Computed values

At the transition-state theory on r2SCAN+rVV10 level, the reaction O-H* + HfCp(NMe2)3 → O-Hf(C5H5)(NMe2)2* + HNMe2 (HfCp(NMe2)3 = (cyclopentadienyl)tris(dimethylamido)hafnium) at a full inhibitor layer of trimethoxy(propyl)silane (bound by Si(nPr)(OMe)3 + H* → SiC5H13O2* + CH4O; 2.8 per nm²), less one molecule per cell, on amorphous SiO2 with 4.1 OH per nm² (1.45 nm² cell, gas at 10 Pa) (remark: not checked against measurements; from a constrained structure, not a true saddle; one patch of a glass that a learned potential made; the slab has a lower form; the top may be a constrained point on the way into the layer; with estimated vibrations) shows a Arrhenius activation energy of the reaction from the adsorbed state (250 °C) of 1.08 eV, a log10 of the prefactor of the reaction from the adsorbed state in s⁻¹ (250 °C) of 10.2, a log10 of the rate constant of the reaction from the adsorbed state in s⁻¹ (250 °C) of -0.2 and a log10 of the reaction probability per collision (250 °C) of -11.5.